Computed values

Task: estimate the DFT-r2SCAN result for YAgHfS₄ [Imma, no. 74] (for T = 300 K).
Answer: a-axis phonon thermal conductivity κph 2.2 W m⁻¹ K⁻¹, lattice thermal conductivity along [010] 1.8 W m⁻¹ K⁻¹ and κL,c 1.8 W m⁻¹ K⁻¹